PBEsol gives Ga at the Σ17 (530)[001] symmetric tilt boundary in bcc Mo (one solute atom per 0.87 nm²) (remark: the same calculation in r2SCAN missed its lab check) a lowest segregation energy, referenced to a substitutional site in bulk Mo (negative values favour segregation) of -0.35 eV.